DFT results

Calculations on rubidium calcium nickel fluoride (Rb3CaNi2F9) (P-3m1) with r2SCAN+U yield a 4p-projected electron count per Rb site in the occupied bands of 6.0, a DOS-weighted average of E − E_VBM over occupied Rb 4p states of -7.67 eV, a 3d-projected electron count per Ni site in the occupied bands of 8.1, a DOS-weighted average of E − E_VBM over occupied Ni 3d states of -1.37 eV, a 2p-projected electron count per F site in the occupied bands of 5.8 and a DOS-weighted average of E − E_VBM over occupied F 2p states of -2.17 eV.
Calculations on RbMo3Te3 (P63/m) with r2SCAN+rVV10 yield a 5p-projected electron count per Te site in the occupied bands of 4.5 and an occupied Te 5p band centre relative to EF of -3.51 eV.
Calculations on the Ca-Pt-Zn-Al compound CaPt2ZnAl (I-4m2) with r2SCAN yield a 5d-projected electron count per Pt site in the occupied bands of 9.3, an occupied Pt 5d band centre relative to EF of -3.51 eV, a 3d-projected electron count per Zn site in the occupied bands of 10, an occupied Zn 3d band centre relative to EF of -7.38 eV, a 3p-projected electron count per Al site in the occupied bands of 2.4 and an occupied Al 3p band centre relative to EF of -3.86 eV.
With r2SCAN, we obtain for thulium rhodium boride (TmRhB4) (Pbam) a 5d-projected electron count per Tm site in the occupied bands of 2.0, an occupied Tm 5d band centre relative to EF of -4.65 eV, a 4d-projected electron count per Rh site in the occupied bands of 7.9, an occupied Rh 4d band centre relative to EF of -4.02 eV, a 2p-projected electron count per B site in the occupied bands of 2.5 and an occupied B 2p band centre relative to EF of -4.99 eV.
Calculations on hafnium zinc carbide (Hf4ZnC2) (Cmcm) with r2SCAN yield a 5d-projected electron count per Hf site in the occupied bands of 3.0, an occupied Hf 5d band centre relative to EF of -2.45 eV, a 3d-projected electron count per Zn site in the occupied bands of 9.9, an occupied Zn 3d band centre relative to EF of -7.34 eV, a 2p-projected electron count per C site in the occupied bands of 3.4 and an occupied C 2p band centre relative to EF of -3.21 eV.
Calculations on GaNH2 (P3m1) with r2SCAN+rVV10 yield a 4s-projected electron count per Ga site in the occupied bands of 0.8, a DOS-weighted average of E − E_VBM over occupied Ga 4s states of -6.10 eV, a 4p-projected electron count per Ga site in the occupied bands of 1.2, a DOS-weighted average of E − E_VBM over occupied Ga 4p states of -2.27 eV, a 2p-projected electron count per N site in the occupied bands of 4.3 and a DOS-weighted average of E − E_VBM over occupied N 2p states of -3.04 eV.
With r2SCAN, we obtain for the Pt-Ga-Al compound Pt5GaAl2 (Pbam) a 3p-projected electron count per Al site in the occupied bands of 2.1 and an occupied Al 3p band centre relative to EF of -5.44 eV.
Calculations on lanthanum nickel phosphide (LaNiP) (P63/mmc) with r2SCAN yield a 5d-projected electron count per La site in the occupied bands of 2.2, a 4f-projected electron count per La site in the occupied bands of 0.2, an occupied La 4f band centre relative to EF of -1.96 eV, a 3d-projected electron count per Ni site in the occupied bands of 8.9, an occupied Ni 3d band centre relative to EF of -1.88 eV and a 3p-projected electron count per P site in the occupied bands of 3.9.
With r2SCAN, we obtain for the Mg-Pd-Zn compound MgPdZn3 (P21/m) a 4d-projected electron count per Pd site in the occupied bands of 9.6, an occupied Pd 4d band centre relative to EF of -3.37 eV, a 3d-projected electron count per Zn site in the occupied bands of 10 and an occupied Zn 3d band centre relative to EF of -7.69 eV.
Calculations on thallium titanium oxide (Tl2Ti4O9) (C2/m) with r2SCAN yield a 6s-projected electron count per Tl site in the occupied bands of 1.8, a DOS-weighted average of E − E_VBM over occupied Tl 6s states of -2.73 eV, a 6p-projected electron count per Tl site in the occupied bands of 0.6, a DOS-weighted average of E − E_VBM over occupied Tl 6p states of -2.79 eV, a 3d-projected electron count per Ti site in the occupied bands of 2.0 and a DOS-weighted average of E − E_VBM over occupied Ti 3d states of -3.14 eV.
Calculations on Mg6CuIn (I4/mmm) with r2SCAN yield a 3d-projected electron count per Cu site in the occupied bands of 9.8, an occupied Cu 3d band centre relative to EF of -3.02 eV, a 5s-projected electron count per In site in the occupied bands of 1.7, an occupied In 5s band centre relative to EF of -5.87 eV, a 5p-projected electron count per In site in the occupied bands of 3.6 and an occupied In 5p band centre relative to EF of -2.82 eV.
With r2SCAN+rVV10, we obtain for BiAsS3 (Pnma) a 6s-projected electron count per Bi site in the occupied bands of 1.9, a DOS-weighted average of E − E_VBM over occupied Bi 6s states of -10.25 eV, a 6p-projected electron count per Bi site in the occupied bands of 2.2, a 4s-projected electron count per As site in the occupied bands of 1.9, a DOS-weighted average of E − E_VBM over occupied As 4s states of -10.01 eV and a 4p-projected electron count per As site in the occupied bands of 2.6.
With r2SCAN+rVV10, we obtain for C4H14MnN8O6 (P-1) a 3d-projected electron count per Mn site in the occupied bands of 5.2, a DOS-weighted average of E − E_VBM over occupied Mn 3d states of -1.91 eV, a 2p-projected electron count per C site in the occupied bands of 2.1, a DOS-weighted average of E − E_VBM over occupied C 2p states of -6.37 eV, a 2p-projected electron count per O site in the occupied bands of 5.1 and a DOS-weighted average of E − E_VBM over occupied O 2p states of -5.83 eV.
Calculations on Yb3Cu2O4Br2 (I4/mmm) with r2SCAN+rVV10 yield a 5d-projected electron count per Yb site in the occupied bands of 1.1, an occupied Yb 5d band centre relative to EF of -5.43 eV, a 4f-projected electron count per Yb site in the occupied bands of 13.6, an occupied Yb 4f band centre relative to EF of -0.71 eV, a 3d-projected electron count per Cu site in the occupied bands of 9.4 and an occupied Cu 3d band centre relative to EF of -3.01 eV.
Calculations on barium nickel antimonide (BaNi3Sb2) (C2/m) with r2SCAN yield a 5p-projected electron count per Ba site in the occupied bands of 6.0, an occupied Ba 5p band centre relative to EF of -13.91 eV, a 3d-projected electron count per Ni site in the occupied bands of 9.0, an occupied Ni 3d band centre relative to EF of -1.69 eV, a 5s-projected electron count per Sb site in the occupied bands of 1.7 and an occupied Sb 5s band centre relative to EF of -9.98 eV.
With r2SCAN, we obtain for HfRhCu4 (F-43m) a 5d-projected electron count per Hf site in the occupied bands of 3.2, an occupied Hf 5d band centre relative to EF of -2.61 eV, a 4d-projected electron count per Rh site in the occupied bands of 8.5, an occupied Rh 4d band centre relative to EF of -2.05 eV, a 3d-projected electron count per Cu site in the occupied bands of 9.7 and an occupied Cu 3d band centre relative to EF of -3.27 eV.